Crystal	System	Functional	Remark	net number of Ir atoms deposited per unit area per cycle at 400 °C [atoms/nm²]
(MeCp)Ir(CHD)/N2H4 thermal ALD process for Ir on Ir(100)	doses: 10 Pa for 2 s then 100 Pa for 10 s, with 5 s purges, chd: 1,3-cyclohexadiene	a mean-field microkinetic model on RPBE//rev-vdW-DF2 (worse than guessing on published processes)	this model missed its lab check; the precursor already loosens a ligand as it lands; the model has no sink for the precursor's carbon, so any that stays limits growth; self-limited growth	2.3